Simulation summary

low-density a-InGaZnO₄ model with ρ = 5.53 g·cm⁻³, Zn atom (bonded to 4 O; 3.50 Å from the defect) at an O vacancy (charge +2; the missing O was bonded to 3 Ga and 1 Zn; nearest metals Ga at 2.1 Å, Zn at 2.3 Å, Ga at 2.4 Å, Ga at 2.4 Å and Ga at 3.1 Å)
functional: HSE06 on r2SCAN geometries
remark: such values missed their lab check; a learned potential made the glass
⁶⁷Zn quadrupolar coupling constant C_Q: 20.6 MHz

amorphous In-Ga-Zn oxide (In:Ga:Zn = 1:3:2), Zn atom (bonded to 4 O; 2.52 Å from the defect) at interstitial H (charge +1; as a hydroxyl; nearest metals Zn at 2.4 Å, Zn at 2.5 Å, Ga at 2.6 Å, Zn at 2.7 Å and In at 2.7 Å)
functional: LAK on r2SCAN geometries
remark: such values missed their lab check; a learned potential made the glass
⁶⁷Zn quadrupolar coupling constant C_Q: 24.2 MHz

amorphous In-Ga-Zn-O (In:Ga:Zn = 3:1:2), Zn atom (bonded to 5 O; 3.47 Å from the defect) at an O vacancy (charge +2; the missing O was bonded to 2 In and 1 Ga; nearest metals Ga at 2.4 Å, In at 2.6 Å, Ga at 3.2 Å, In at 3.3 Å and Zn at 3.4 Å)
functional: DFT-r2SCAN
remark: such values missed their lab check; a learned potential made the glass; the sign means little, as η is near 1
⁶⁷Zn quadrupolar coupling constant C_Q: 21.8 MHz
asymmetry parameter η of the electric field gradient tensor: 0.97